Calculated properties

Task: estimate the r2SCAN+rVV10 result for C₆H₈CdN₁₀O₄ [C2/c, #15].
Answer: elastic constant (C11) 66.4 GPa, elastic constant (C12) 22.5 GPa, elastic constant (C13) 18.9 GPa, elastic constant (C22) 28.6 GPa, elastic constant (C23) 15.1 GPa and elastic constant (C33) 18.9 GPa

Task: estimate the r2SCAN result for MnYGe [Pnma, #62].
Answer: absorption of a small sphere in water (400 to 700 nm) 15 μm²/μm³ and absorption of a small sphere in water (700 to 1350 nm) 5.0 μm²/μm³

Task: estimate the r2SCAN+rVV10 result for ScLiCs₂Cl₆ [R3̄m, #166].
Answer: electron mass (in the ab plane) 5.2 m_e

Task: estimate the r2SCAN+rVV10 result for LaCsPo₂ [R3̄m, #166].
Answer: hole mass (in the ab plane) 0.50 m_e and hole mass (along c) 2.4 m_e

Task: estimate the r2SCAN result for Rh₂CaSr₇O₁₂ [R32, #155].
Answer: elastic constant (C11) 171 GPa, elastic constant (C12) 74.5 GPa, elastic constant (C13) 65.4 GPa, elastic constant (C33) 230 GPa, elastic constant (C44) 64.0 GPa and elastic constant (C14) 4.4 GPa

Task: estimate the r2SCAN+rVV10 result for ZrTl₄S₄ [P1̄, #2].
Answer: elastic constant (C11) 61.7 GPa, elastic constant (C12) 9.4 GPa, elastic constant (C13) 11.9 GPa, elastic constant (C22) 61.8 GPa, elastic constant (C23) 11.9 GPa and elastic constant (C33) 63.9 GPa

Task: estimate the r2SCAN result for NbTiLaO₆ [P3̄1c, #163].
Answer: bulk modulus 148 GPa

Task: estimate the r2SCAN result for EuRb₂P₄O₁₂ [I4̄, #82].
Answer: other spins edge below the valence band top 5.71 eV and other spins edge above the conduction band bottom 0.06 eV